ZrPt6Zn5 [Cmmm], (010) surface, 6.0 Å film; vdW-DF2; density of states within about 0.2 eV of the Fermi level 0.561 states/eV per atom
V5GaGe2(101) [I4/mcm], 6.4 Å thick film; DFT-r2SCAN; density of states within about 0.2 eV of the Fermi level 0.952 states/eV per atom
SrHfP2 [R3m], neutral lithium interstitial defect, simulation box of 28 atoms; DFT (LDA); density of states within about 0.4 eV of the Fermi level 0.225 states/eV per atom
ScAgSnS4 [Imma], neutral silver-on-tin antisite defect, simulation box of 28 atoms; DFT-r2SCAN; mean outward shift of the defect site's first shell of neighbours -0.004 Å; largest shift of a host atom 0.062 Å
PdSnF6 [P-31c], indium-on-palladium substitution, substituted fraction x = 1/6; DFT-r2SCAN; density of states within about 0.4 eV of the Fermi level 0.498 states/eV per atom
VGeO4 [I41md], (110) surface, 6.6 Å film; LDA+U; electron affinity 5.69 eV
InGa3N2As2 [R3m], P substituting for N (next to 3 Ga and 1 In), 1 in 8; DFT-PBEsol (remark: doubtful); substitution energy -1.17 eV
CaMgP2Te3Se3 [P1]; DFT (LDA) (remark: doubtful: it includes the strain energy of another functional's geometry); formation energy -0.55 eV per atom